* CdMg3Ba2Sb4 in #21: DFT-r2SCAN average nearest-neighbor distance around Cd (CN = 8) 3.070 Å